When Mg12Zn2In3Ga (space group P-6) is calculated with MS2 (remark: doubtful: it includes the strain energy of another functional's geometry), the formation energy referenced to the P-62m phases of Mg6ZnGa2 and Mg6ZnIn2 is 0.362 meV per atom.